{"compound": "As2Te", "space_group": "P-3m1", "method": "r²SCAN+rVV10", "net magnetization [μB/atom]": 0.00}
{"compound": "Li4Bi4Cu2S9", "space_group": "R-3m", "method": "r²SCAN+D4", "formation enthalpy [eV/atom]": -0.68}
{"compound": "BeInI4", "space_group": "P222", "method": "r²SCAN+rVV10", "net magnetization [μB/atom]": 0.00}
{"compound": "MgTiB2H2", "space_group": "R3m", "method": "DFT-PBE", "ρ [g/cm³]": 3.17, "signed distance to the hull of all other phases (positive above) [meV atom⁻¹]": 205, "E_coh [eV/atom]": 4.39, "N(EF) [per eV per atom]": 0.14}
{"compound": "Cr2O3(AsO4)", "space_group": "P1", "method": "r²SCAN+U", "ρ [g/cm³]": 3.41, "signed distance to the hull of all other phases (positive above) [meV atom⁻¹]": 35}
{"compound": "LaCeTeF4", "space_group": "R3m", "method": "r²SCAN+U", "remark": "the magnetic order is undecided", "net magnetization [μB/atom]": 0.14}
{"compound": "CeTi2O6", "space_group": "C2/m", "method": "r²SCAN+U", "net magnetization [μB/atom]": 0.00}
{"compound": "Fe2O3", "space_group": "C2/m", "method": "r²SCAN+U", "ρ [g/cm³]": 4.83, "signed distance to the hull of all other phases (positive above) [meV atom⁻¹]": 66, "expt.": "Fe2O3 (hematite, R-3c): density = 5200 kg/m³ (293 K)"}
{"compound": "Cs2S", "space_group": "Pbca", "method": "hybrid DFT (HSE06)", "computed bandgap energy [eV]": 2.89}
{"compound": "K2CoF6", "space_group": "Fm-3m", "method": "r²SCAN+U", "remark": "the magnetic order is undecided", "maximum local moment m_max [Bohr magnetons]": 0.91, "spontaneous magnetization [T]": 0.09, "energy of the lowest non-ferromagnetic order relative to the ferromagnetic state [meV per magnetic atom]": 0.0}
{"compound": "Bi4Se3S3", "space_group": "Pmc2_1", "method": "r²SCAN+D4", "ρ [g/cm³]": 7.24, "signed distance to the hull of all other phases (positive above) [meV atom⁻¹]": 12}
{"compound": "Co2Ni2PdZn5", "space_group": "P4/mmm", "method": "DFT (r2SCAN)", "formation enthalpy [eV/atom]": -0.20}